Simulation summary

## Pbcn TiO2 (100) slab model (α-PbO2 prototype, 6 cation layers, no substrate), indexed on a 4.5 × 5.5 × 4.9 Å cell, with 3 H2O taken up on each face per 27 Å² cell
r2SCAN+rVV10 results
remark: not checked against measurements
average bond length of 3-fold coordinated surface O: 1.97 Å
mean QTAIM charge of surface O with 3 nearest-neighbour cations: -1.18 e
mean cation–OH bond distance for 1-fold coordinated OH at the surface: 1.86 Å
average q_Bader of surface OH bound to 1 cation: -0.58 e
⟨M–OH⟩ bond length for surface OH shared by 2 metal centers: 1.99 Å
mean net Bader charge of OH bridging 2 cations at the surface: -0.59 e

## unsupported 4-cation-layer Hf0.5Zr0.5O2 (110) slab cleaved from the centrosymmetric orthorhombic Pbcn phase, indexed on a 5.0 × 5.7 × 5.2 Å cell, Hf and Zr in alternate planes, with 2 H2O taken up on each face per 39 Å² cell
r2SCAN+rVV10 results
remark: not checked against measurements
average bond length of 3-fold coordinated surface O: 2.10 Å
mean QTAIM charge of surface O with 3 nearest-neighbour cations: -1.33 e
mean cation–OH bond distance for 1-fold coordinated OH at the surface: 2.00 Å
average q_Bader of surface OH bound to 1 cation: -0.66 e
⟨M–OH⟩ bond length for surface OH shared by 2 metal centers: 2.16 Å
mean net Bader charge of OH bridging 2 cations at the surface: -0.70 e

## M-phase (P21/c) ZrO2 (101) film with 8 layers of metal ions and vacuum on both sides, with 3 H2O taken up on each face per 42 Å² cell
r2SCAN+rVV10 results
remark: not checked against measurements
average bond length of 3-fold coordinated surface O: 2.10 Å
mean QTAIM charge of surface O with 3 nearest-neighbour cations: -1.30 e
mean cation–OH bond distance for 1-fold coordinated OH at the surface: 2.07 Å
average q_Bader of surface OH bound to 1 cation: -0.69 e
⟨M–OH⟩ bond length for surface OH shared by 2 metal centers: 2.16 Å
mean net Bader charge of OH bridging 2 cations at the surface: -0.70 e